Simulation summary

Task: estimate the harmonic transition-state theory on r2SCAN+rVV10//rev-vdW-DF2 result for the surface reaction SiIOH_ads → OH_ads + SiI_ads on tetragonal WSi2(112), Si termination (remark: the same calculation in rev-vdW-DF2 missed its lab check on barriers).
Answer: log₁₀ of the forward rate constant k_f (s⁻¹) at 200 °C 7.7, log₁₀ of the forward rate constant k_f (s⁻¹) at 300 °C 8.5, log₁₀ of the forward rate constant k_f (s⁻¹) at 400 °C 9.1 and 300 °C reverse rate constant per site at unit coverages, log10(k/s⁻¹) 5.9

Task: estimate the harmonic transition-state theory on rev-vdW-DF2 result for the dissociation of BHOCH(CH2N(CH3)2)(CH3)* into dmap* and BH* on the Ni(111) surface (dmap: 1-dimethylamino-2-propoxide) (remark: this method missed its lab check on barriers).
Answer: log₁₀ of the forward rate constant k_f (s⁻¹) at 200 °C -1.6, log₁₀ of the forward rate constant k_f (s⁻¹) at 300 °C 0.9, log₁₀ of the forward rate constant k_f (s⁻¹) at 400 °C 2.7 and 300 °C reverse rate constant per site at unit coverages, log10(k/s⁻¹) 6.2

Task: estimate the harmonic transition-state theory on r2SCAN+rVV10//rev-vdW-DF2 result for the reaction SiCl2CH2CHCH2* → SiClCH2CHCH2* + Cl* on Ni-terminated δ-Ni2Si(100) (axes b < a < c) (remark: the same calculation in rev-vdW-DF2 missed its lab check on barriers).
Answer: log₁₀ of the forward rate constant k_f (s⁻¹) at 200 °C 9.0, log₁₀ of the forward rate constant k_f (s⁻¹) at 300 °C 9.7, log₁₀ of the forward rate constant k_f (s⁻¹) at 400 °C 10.1 and 300 °C reverse rate constant per site at unit coverages, log10(k/s⁻¹) 9.7

Q: What does harmonic transition-state theory on RPBE//rev-vdW-DF2 give for cyclo[C(CH2CH3)(SiH)CHCHCHCH]* → EtCp* + SiH* on Si-terminated NiSi2(111) (remark: no saddle, as the path falls straight to the products)?
A: The log₁₀ of the forward rate constant k_f (s⁻¹) at 200 °C is 10.6, the log₁₀ of the forward rate constant k_f (s⁻¹) at 300 °C is 11.2, the log₁₀ of the forward rate constant k_f (s⁻¹) at 400 °C is 11.6 and the 300 °C reverse rate constant per site at unit coverages, log10(k/s⁻¹) is 8.5.

Q: What does harmonic transition-state theory on optB88-vdW//rev-vdW-DF2 give for the reaction Ta((CH3)3CN)(NH3)* → Ta((CH3)3CNH)(NH2)* on N-terminated ε-TaN(10-11) (remark: the same calculation in rev-vdW-DF2 missed its lab check on barriers; a much lower path may exist)?
A: The log₁₀ of the forward rate constant k_f (s⁻¹) at 200 °C is -0.5, the log₁₀ of the forward rate constant k_f (s⁻¹) at 300 °C is 1.8, the log₁₀ of the forward rate constant k_f (s⁻¹) at 400 °C is 3.4 and the lg(k_rev/s⁻¹) at 300 °C is -2.3.

Q: What does harmonic transition-state theory on RPBE//rev-vdW-DF2 give for the reaction Me-amd* + O* → CH3NC(CH3)NCH2* + OH* on Ir(111) (Me-amd: N,N'-dimethylacetamidinate)?
A: The log10 of the forward rate constant in s⁻¹ at 200 °C, per site at unit coverages is -1.0, the log10 of the forward rate constant in s⁻¹ at 300 °C, per site at unit coverages is 1.3, the log10 of the forward rate constant in s⁻¹ at 400 °C, per site at unit coverages is 3.0 and the 300 °C reverse rate constant per site at unit coverages, log10(k/s⁻¹) is 1.9.

Q: What does harmonic transition-state theory on RPBE//rev-vdW-DF2 give for the reaction Mo((CH3)3CN)2(N(CH3)2)2* → Mo(CH3C(CH2)(CH3)N)((CH3)3CN)(N(CH3)2)2* + H* on Mo(321) precovered with 5.4 Al per nm² (1.67 nm² of surface per periodic cell) (remark: may be too fast, as any rise to the separated fragments isn't counted; the reactant is unbound in this method, so this means little)?
A: The log₁₀ of the forward rate constant k_f (s⁻¹) at 200 °C is 9.6, the log₁₀ of the forward rate constant k_f (s⁻¹) at 300 °C is 10.5 and the log₁₀ of the forward rate constant k_f (s⁻¹) at 400 °C is 11.1.

Task: estimate the harmonic transition-state theory on rev-vdW-DF2 result for the reaction CHOH* → CH* + OH* on Si-terminated NbSi2(10-12) (remark: this method missed its lab check on barriers; the surface itself rearranges).
Answer: log₁₀ of the forward rate constant k_f (s⁻¹) at 200 °C 7.5, log₁₀ of the forward rate constant k_f (s⁻¹) at 300 °C 8.6 and log₁₀ of the forward rate constant k_f (s⁻¹) at 400 °C 9.3